Calculated properties

Formula & Case & Functional & Remark & Result \\
\hline
amorphous In-Ga-Zn oxide (In:Ga:Zn = 5:1:6) & Zn atom (bonded to 4 O at 1.94 to 2.12 Å), defect-free, quenched sample 6 & HSE06 on r2SCAN geometries & such values missed their lab check; a learned potential made the glass & quadrupole coupling C_Q of ⁶⁷Zn 19.4 MHz \\
In-Ga-Zn oxide (amorphous, 5:1:3 metal atomic ratio) & Zn atom (bonded to 5 O; 3.11 Å from the defect) at interstitial H (charge +1; as a hydroxyl; nearest metals In at 2.5 Å, In at 2.6 Å, Zn at 2.6 Å, In at 2.7 Å and Zn at 2.7 Å) & r2SCAN meta-GGA & such values missed their lab check; a learned potential made the glass & quadrupole coupling C_Q of ⁶⁷Zn -20.2 MHz; field-gradient asymmetry η 0.71 \\
amorphous Ga-Zn oxide (Ga:Zn = 2:1) & Zn atom (bonded to 4 O; 3.54 Å from the defect) at interstitial H (charge +1; as a hydroxyl; nearest metals Zn at 2.3 Å, Ga at 2.4 Å, Ga at 2.9 Å, Zn at 3.0 Å and Ga at 3.1 Å) & HSE06 on r2SCAN geometries & such values missed their lab check; a learned potential made the glass; includes a lasting rearrangement of the glass & quadrupole coupling C_Q of ⁶⁷Zn 38.5 MHz \\
amorphous indium-zinc oxide (1:2 In:Zn) & Zn atom (bonded to 4 O; 3.69 Å from the defect) at interstitial H (charge -1; as a hydroxyl; nearest metals Zn at 2.2 Å, Zn at 2.5 Å, Zn at 2.6 Å, In at 2.8 Å and In at 2.9 Å) & LAK on r2SCAN geometries & such values missed their lab check; a learned potential made the glass; it may ionize in a larger cell; metals trap two of the electrons, and in HSE06 such forms are almost never as stable as charge +1 & quadrupole coupling C_Q of ⁶⁷Zn 19.5 MHz \\
In-Ga-Zn oxide (amorphous, 2:1:3 metal atomic ratio) & Zn atom (bonded to 4 O at 1.96 to 2.06 Å), defect-free, quenched sample 3 & HSE06 on r2SCAN geometries & such values missed their lab check; a learned potential made the glass & quadrupole coupling C_Q of ⁶⁷Zn -17.5 MHz \\
amorphous indium-zinc oxide (1:5 In:Zn) & Zn atom (bonded to 4 O at 1.96 to 2.05 Å), defect-free, quenched sample 4 & HSE06 on r2SCAN geometries & such values missed their lab check; a learned potential made the glass & quadrupole coupling C_Q of ⁶⁷Zn -17.6 MHz \\
amorphous indium-zinc oxide (2:1 In:Zn) & Zn atom (with a share of the trapped electrons; neighbours O at 1.92, 2.00 and 2.02 Å; nearest metal Zn at 2.41 Å; 1.82 Å from the defect) at an O vacancy with one H 3.7 Å away (charge -1; as H on metal; the missing O was bonded to 1 In and 2 Zn; the metals nearest to the vacant site are Zn at 1.7 Å, In at 1.8 Å, Zn at 1.8 Å, Zn at 3.0 Å and In at 3.4 Å) & HSE06 on r2SCAN geometries & such values missed their lab check; a learned potential made the glass; it may ionize in a larger cell; metals trap two of the electrons, and in HSE06 such forms are almost never as stable as charge +1 & quadrupole coupling C_Q of ⁶⁷Zn -10.3 MHz; field-gradient asymmetry η 0.82 \\
In-Ga-Zn oxide (amorphous, 2:3:1 metal atomic ratio) & Zn atom (bonded to 4 O; 3.53 Å from the defect) at an O vacancy (charge 0; the missing O was bonded to 2 In and 1 Ga; nearest metals Ga at 1.5 Å, In at 1.7 Å, In at 2.5 Å, Ga at 2.8 Å and Zn at 3.1 Å) & r2SCAN meta-GGA & such values missed their lab check; a learned potential made the glass & quadrupole coupling C_Q of ⁶⁷Zn 6.9 MHz; field-gradient asymmetry η 0.72 \\
In-Ga-Zn oxide (amorphous, 1:1:4 metal atomic ratio) & Zn atom (bonded to 4 O; to 5 O without the defect; 2.41 Å from the defect) at interstitial H (charge +1; as a hydroxyl; nearest metals Zn at 2.4 Å, Zn at 2.5 Å, Zn at 2.5 Å, Zn at 2.7 Å and In at 3.2 Å) & LAK on r2SCAN geometries & such values missed their lab check; a learned potential made the glass & quadrupole coupling C_Q of ⁶⁷Zn -21.2 MHz \\
amorphous In-Ga-Zn oxide (In:Ga:Zn = 1:2:1) & Zn atom (bonded to 4 O; 3.44 Å from the defect) (the lower in coupling of 2 such) at interstitial H (charge -1; as H on metal; nearest metals Ga at 1.6 Å, In at 2.1 Å, Zn at 2.9 Å, Zn at 3.4 Å and Zn at 3.4 Å) & LAK on r2SCAN geometries & such values missed their lab check; a learned potential made the glass; usually not the lowest form at this charge; includes a lasting rearrangement of the glass & quadrupole coupling C_Q of ⁶⁷Zn -32.8 MHz \\
In-Ga-Zn oxide (amorphous, 3:1:1 metal atomic ratio) & Zn atom (bonded to 4 O; 3.26 Å from the defect) at interstitial H (charge -1; as a hydroxyl; nearest metals Ga at 2.5 Å, In at 2.6 Å, In at 2.7 Å, Zn at 2.8 Å and In at 2.8 Å) & r2SCAN meta-GGA & such values missed their lab check; a learned potential made the glass; it may ionize in a larger cell; metals trap two of the electrons, and in HSE06 such forms are almost never as stable as charge +1 & quadrupole coupling C_Q of ⁶⁷Zn -26.7 MHz; field-gradient asymmetry η 0.70 \\
In-Ga-Zn oxide (amorphous, 1:3:6 metal atomic ratio) & Zn atom (bonded to 4 O; 3.80 Å from the defect) at an O vacancy holding one H (charge -1; as H on metal; the missing O was bonded to 1 In, 1 Ga and 2 Zn; nearest metals Zn at 1.5 Å, Ga at 1.7 Å, Zn at 2.0 Å, In at 2.6 Å and Ga at 3.5 Å) & r2SCAN meta-GGA & such values missed their lab check; a learned potential made the glass; metals trap two of the electrons, and in HSE06 such forms are almost never as stable as charge +1 & quadrupole coupling C_Q of ⁶⁷Zn 16.5 MHz; field-gradient asymmetry η 0.13 \\
low-density a-InGaZnO$_{4}$ (ρ = 4.75 g/cm³) & Zn atom (bonded to 4 O; 3.27 Å from the defect) at an O vacancy with one H 4.3 Å away (charge +1; as H on metal; the missing O was bonded to 2 In and 1 Ga; the metals nearest to the vacant site are Ga at 1.9 Å, In at 2.4 Å, In at 2.9 Å, Zn at 3.3 Å and Zn at 4.0 Å) & HSE06 on r2SCAN geometries & such values missed their lab check; a learned potential made the glass & quadrupole coupling C_Q of ⁶⁷Zn 42.9 MHz \\
amorphous Ga-Zn oxide (Ga:Zn = 1:1) & Zn atom (bonded to 4 O; to 3 O without the defect; 3.67 Å from the defect) at an O vacancy (charge 0; the missing O was bonded to 2 Ga and 1 Zn; nearest metals Ga at 1.5 Å, Ga at 1.7 Å, Ga at 3.5 Å, Ga at 3.6 Å and Zn at 3.6 Å) & HSE06 on r2SCAN geometries & such values missed their lab check; a learned potential made the glass; includes a lasting rearrangement of the glass & quadrupole coupling C_Q of ⁶⁷Zn -26.0 MHz \\
amorphous Ga-Zn oxide (Ga:Zn = 1:2) & Zn atom (bonded to 4 O; 2.41 Å from the defect) at interstitial H (charge +1; as a hydroxyl; nearest metals Zn at 2.3 Å, Zn at 2.4 Å, Ga at 2.6 Å, Zn at 2.7 Å and Zn at 3.1 Å) & LAK on r2SCAN geometries & such values missed their lab check; a learned potential made the glass; includes a lasting rearrangement of the glass & quadrupole coupling C_Q of ⁶⁷Zn -19.4 MHz \\
In-Ga-Zn oxide (amorphous, 3:2:1 metal atomic ratio) & Zn atom (bonded to 4 O; 2.50 Å from the defect) at interstitial H (charge +1; as a hydroxyl; nearest metals Zn at 2.4 Å, In at 2.5 Å, Zn at 2.5 Å, Ga at 2.6 Å and Zn at 2.7 Å) & r2SCAN meta-GGA & such values missed their lab check; a learned potential made the glass & quadrupole coupling C_Q of ⁶⁷Zn 29.9 MHz; field-gradient asymmetry η 0.46 \\
amorphous gallium-zinc oxide (1:5 Ga:Zn) & Zn atom (bonded to 4 O; 3.82 Å from the defect) at an O vacancy holding one H (charge +1; as H on metal; the missing O was bonded to 1 Ga and 2 Zn; nearest metals Ga at 1.7 Å, Zn at 1.9 Å, Zn at 2.1 Å, Ga at 3.2 Å and Zn at 3.2 Å) & r2SCAN meta-GGA & such values missed their lab check; a learned potential made the glass; the sign means little, as η is near 1 & quadrupole coupling C_Q of ⁶⁷Zn 24.9 MHz; field-gradient asymmetry η 0.93 \\
In-Ga-Zn oxide (amorphous, 1:3:2 metal atomic ratio) & Zn atom (bonded to 5 O; 3.68 Å from the defect) at an O vacancy holding one H (charge +1; as H on metal; the missing O was bonded to 2 In, 1 Ga and 1 Zn; nearest metals In at 2.0 Å, Zn at 2.1 Å, In at 2.4 Å, Ga at 3.0 Å and Ga at 3.3 Å) & r2SCAN meta-GGA & such values missed their lab check; a learned potential made the glass & quadrupole coupling C_Q of ⁶⁷Zn 26.9 MHz; field-gradient asymmetry η 0.26 \\
In-Ga-Zn oxide (amorphous, 4:1:1 metal atomic ratio) & Zn atom (bonded to 5 O; 3.38 Å from the defect) at interstitial H (charge +1; as a hydroxyl; nearest metals In at 2.5 Å, Zn at 2.5 Å, In at 2.6 Å, In at 2.8 Å and In at 3.0 Å) & HSE06 on r2SCAN geometries & such values missed their lab check; a learned potential made the glass & quadrupole coupling C_Q of ⁶⁷Zn -12.1 MHz \\
amorphous gallium-zinc oxide (5:1 Ga:Zn) & Zn atom (bonded to 4 O; 3.64 Å from the defect) at an O vacancy (charge 0; the missing O was bonded to 2 Ga and 1 Zn; nearest metals Ga at 1.2 Å, Ga at 1.6 Å, Zn at 2.5 Å, Ga at 3.1 Å and Ga at 3.3 Å) & r2SCAN meta-GGA & such values missed their lab check; a learned potential made the glass & quadrupole coupling C_Q of ⁶⁷Zn -16.2 MHz; field-gradient asymmetry η 0.59 \\
amorphous indium-zinc oxide (1:3 In:Zn) & Zn atom (bonded to 5 O; to 4 O without the defect; 3.95 Å from the defect) at an O vacancy holding two H (charge 0; as two H on metals; the missing O was bonded to 1 In and 3 Zn; nearest metals In at 2.0 Å, Zn at 2.1 Å, Zn at 2.1 Å, Zn at 2.3 Å and In at 3.3 Å) & LAK on r2SCAN geometries & such values missed their lab check; a learned potential made the glass & quadrupole coupling C_Q of ⁶⁷Zn -22.2 MHz \\
amorphous In-Ga-Zn oxide (In:Ga:Zn = 1:4:1) & Zn atom (with a share of the trapped electrons; neighbours O at 1.90, 1.96 and 2.10 Å; nearest metal In at 2.61 Å; 3.37 Å from the defect) at interstitial H (charge -1; as a hydroxyl; nearest metals Ga at 2.2 Å, Ga at 2.7 Å, Ga at 2.7 Å, Ga at 2.8 Å and In at 3.0 Å) & HSE06 on r2SCAN geometries & such values missed their lab check; a learned potential made the glass; metals trap two of the electrons, and in HSE06 such forms are almost never as stable as charge +1; includes a lasting rearrangement of the glass & quadrupole coupling C_Q of ⁶⁷Zn 26.3 MHz; field-gradient asymmetry η 0.12 \\
amorphous indium-zinc oxide (1:1 In:Zn) & Zn atom (neighbours O at 1.93, 1.96 and 2.11 Å; H at 1.70 Å; nearest metal Zn at 2.62 Å; 1.7 Å from the defect) at interstitial H (charge -1; as H on metal; nearest metals Zn at 1.7 Å, Zn at 1.7 Å, Zn at 2.1 Å, In at 3.4 Å and Zn at 3.5 Å) & r2SCAN meta-GGA & such values missed their lab check; a learned potential made the glass; usually not the lowest form at this charge; includes a lasting rearrangement of the glass; the sign means little, as η is near 1 & quadrupole coupling C_Q of ⁶⁷Zn 14.0 MHz; field-gradient asymmetry η 0.95 \\
amorphous In-Zn oxide (In:Zn = 5:1) & Zn atom (bonded to 5 O; 2.67 Å from the defect) at interstitial H (charge -1; as H on metal; nearest metals In at 1.9 Å, In at 2.0 Å, Zn at 2.7 Å, In at 2.9 Å and In at 3.5 Å) & LAK on r2SCAN geometries & such values missed their lab check; a learned potential made the glass; usually not the lowest form at this charge; includes a lasting rearrangement of the glass & quadrupole coupling C_Q of ⁶⁷Zn -17.8 MHz \\